Computed values

Task: estimate the HSE06-D3(BJ)//r²SCAN+rVV10 result for the reaction O-H* + SiHCl3 → O-SiHCl2* + HCl (first ligand exchange) on α-cristobalite SiO₂(101) terminated by 4.9 non-geminal single silanol groups per nm² (1.63 nm² slab cell) (remark: r2SCAN+rVV10 missed its lab check on barriers).
Answer: activation barrier (from the adsorbed state) 0.79 eV, transition-state energy (relative to the separated reactants) 0.26 eV, reverse barrier (from the adsorbed products) 1.14 eV and overall barrier (largest rise from any state to a later one, desorption included) 0.79 eV